formula  space group  functional  cell volume per atom [Å3/atom]
Y2CoGe2  C2/m  DFT (r2SCAN)  19.8
RbPS3  R3m  DFT (r2SCAN)  30.9